Computed values

We ran GGA-PBE on neutral interstitial K (K_i) in KNaH2S2 in Pm, No. 6 (36-atom simulation cell) and found that its largest host-atom relaxation distance is 2.279 Å.

When neutral interstitial Ba (Ba_i) in Ba2AlSb in Amm2, No. 38 (32-atom simulation cell) is calculated with GGA-PBE, the largest host-atom relaxation distance is 0.443 Å.

When neutral interstitial O (O_i) in Cu2ScGaO4 in P-3m1, No. 164 (32-atom simulation cell) is calculated with GGA-PBE, the largest host-atom relaxation distance is 0.390 Å.

When the neutral Cu interstitial (Cu_i) in β-cristobalite SiO2 in I-42d, No. 122 (biaxially strained by +1% in the (001) plane, cell of 24 atoms) is calculated with GGA-PBE, the largest host-atom relaxation distance is 0.044 Å.

When a neutral vacancy on the O sublattice (V_O) (4-fold site) in NaLiCu2O4 in P-1, No. 2 (24-atom simulation cell) is calculated with GGA-PBE, the largest host-atom relaxation distance is 0.317 Å.

When a neutral Cd interstitial in CdHg3SeTe3 in Pmm2 (32-atom cell) is calculated with GGA-PBEsol, the largest host-atom relaxation distance is 3.067 Å.

When a neutral Pd interstitial in Ta2PdS6 in C2/m (27-atom cell) is calculated with rev-vdW-DF2, the largest host-atom relaxation distance is 0.088 Å.

We ran GGA-PBEsol on a neutral Li interstitial in NiO in Fm-3m (32-atom cell) (remark: doubtful) and found that its largest host-atom relaxation distance is 0.264 Å.

When the neutral H interstitial (H_i) in ordered Sn1.5Ge1.5N4 in P-6, No. 174 (28-atom simulation cell) is calculated with GGA-PBE, the largest host-atom relaxation distance is 0.022 Å.

When neutral interstitial Ni (Ni_i) in Ni (27-atom simulation cell) is calculated with GGA-PBEsol, the largest host-atom relaxation distance is 0.325 Å.

We ran GGA-PBEsol on neutral interstitial Mg (Mg_i) in MgCdZn2O4 in Pm, No. 6 (32-atom simulation cell) and found that its largest host-atom relaxation distance is 1.149 Å.

We ran GGA-PBEsol on neutral interstitial N (N_i) in InGa5Sc2N8 in P-42m, No. 111 (32-atom simulation cell) and found that its largest host-atom relaxation distance is 0.721 Å.

When a neutral H interstitial in Mn3O4 in I41/amd (28-atom cell) is calculated with GGA-PBEsol, the largest host-atom relaxation distance is 0.317 Å.

We ran GGA-PBE on neutral interstitial Tl (Tl_i) in TlTi5Se8 in C2/m, No. 12 (28-atom simulation cell) and found that its largest host-atom relaxation distance is 1.388 Å.

When a neutral Ga interstitial in TlGa3Ge4Te4 in P1 (24-atom cell) is calculated with rVV10, the largest host-atom relaxation distance is 0.164 Å.

We ran GGA-PBE on neutral interstitial Si (Si_i) in IrNi7Ge2Si6 in Pm, No. 6 (32-atom simulation cell) and found that its largest host-atom relaxation distance is 1.835 Å.